DFT results

With CCSD(T)//ωB97X-D3(BJ), we obtain for the gas-phase dissociation PtCl(CO)2 → PtCl(CO) + CO (remark: not checked against measurements) a BDE at 0 K of 0.96 eV. Calculations on the gas-phase dissociation GeCl4(py) → GeCl3(py) + Cl (py: pyridine) with B2GP-PLYP-D3(BJ)//ωB97X-D3(BJ) (remark: not checked against measurements) yield a BDE at 0 K of 3.30 eV.